First-principles data

According to r²SCAN, the bcc W(110) / 7 atomic planes of N-terminated rock-salt TiN(111) / fcc Cu(111) junction (films in order from the bottom, supercell of 10/9/12 surface cells, strained ≤ 2.2% to match, close-packed rows of each film at 0° then 29° to those of the film below) (remark: an idealized interface) has an interlayer spacing (between the TiN and the upper Cu) of 1.77 Å, a shortest N-Cu distance (between the TiN and the upper Cu) of 1.94 Å and a shortest Ti-Cu distance (between the TiN and the upper Cu) of 2.79 Å. At the harmonic transition-state theory on rev-vdW-DF2 level, *CH2CHCHC → *CHCHCHC + *H on C54-TiSi2(111) (Si-terminated) (remark: this method missed its lab check on barriers; the surface itself rearranges) shows a log10 of the forward rate constant in s⁻¹ (200 °C) of 6.1, a log10 of the forward rate constant in s⁻¹ (300 °C) of 7.4, a log10 of the forward rate constant in s⁻¹ (400 °C) of 8.3 and a log10 of the backward rate constant in s⁻¹ (300 °C, per site at unit coverages) of 7.8. At the r²SCAN+rVV10 level, a 180° ferroelectric domain wall lying in the (10-10) plane of wurtzite ZnO ((10-10) inversion domain boundary, IDB* structure, εxx = εyy = -2% with z ∥ c) (remark: not checked against measurements) shows a wall energy of 211.5 mJ/m², a barrier for the whole wall to move one step of 315.5 mJ/m², a field that removes the barrier for the whole wall to move at 0 K of 22 MV/cm and a change in polarization across the wall of 188.6 μC/cm². At the HSE06 level, a sodium interstitial defect (Na_i) in B-Nb2O5 (remark: a lower state may be missing; a further charge may be stable; this method missed its lab check) shows a highest stable charge of 1 e and a lowest stable charge of 0.00 e. At the r²SCAN ΔSCF on r²SCAN+rVV10 geometries level, a C atom (in a molecule with no bond to the surface; bonded to 2 H and 2 C; C-C 1.53 Å) of intact adsorbed BuPO3H2 on SiO2(101) (α-cristobalite, single SiOH: 4.9 nm⁻²) (areal coverage of 0.61 per square nanometer) (remark: its lab check passed, but had no case like this) shows a core-level C 1s binding energy (from the vacuum level of the adsorbate-free surface, calibrated to one measured line) of 290.67 eV. At the r²SCAN+rVV10 level, a regular Al-O bond near the interface of Al2O3 on cation-terminated In0.5Ga0.5As(001) (1.3 Å into the amorphous Al2O3 from interface 1, the upper cation-terminated (001) face of In0.5Ga0.5As against Al2O3, total charge 0, reaction: among the atoms of Al-O + H2, a step that breaks Ga-O, O-Al, O-Al and H-H and forms Ga-H, In-O and O-H) (remark: one path at one site in one model; the start differs between HSE06 and r2SCAN; not checked against measurements) shows a reaction energy (final less initial state) of 0.87 eV. At the HSE06 level, Tm-doped monoclinic ZrO2 (P21/c) with Tm on 18.8% of cation sites and charge-compensating vacancies on 4.69% of O sites (fully relaxed Zr26Tm6O61 supercell, one special quasi-random structure) (remark: not checked against measurements; the monoclinic phase is strongly distorted; 4f levels left out) shows a calculated band gap (counting any defect levels) of 5.28 eV. At the r²SCAN ΔSCF level, Zn on Ga's site next to interstitial H in InGaZnO4 (P2/m) (Ga and Zn ordered in rows, charge 0, atom: O with 1 H at 0.97 Å and 3 Zn at 2.00 to 2.10 Å, 1.0 Å from the defect) (remark: such values missed their lab check) shows a core-level O 1s binding-energy shift (relative to the same site in the perfect crystal) of 1.36 eV, a core-level O 1s binding-energy shift (relative to the mean over O's sites in the perfect crystal) of 1.43 eV, an initial-state part of the O 1s shift (relative to the same site in the perfect crystal) of 0.76 eV and a final-state (screening) part of the O 1s shift (relative to the same site in the perfect crystal) of 0.60 eV.